* tetragonal SrZrO3 [I4/mcm]: LDA (remark: doubtful: it includes the strain energy of another functional's geometry) energy relative to the Cmcm structure 3.15 meV/atom
* rhombohedral Ti2VTa2C5 [R-3m]: MS2 computed band gap 0.0 eV